With SevenNet-0 (machine-learned potential), we obtain for orthorhombic Pb<sub>2</sub>SbNbO<sub>6</sub> (No. 38) (+1.6% isotropic strain within the (001) plane) an energy relative to the unstrained structure of 4.686 meV per atom and an average in-plane stress (σ<sub>xx</sub> + σ<sub>yy</sub>)/2 (tensile > 0) of 2.750 GPa.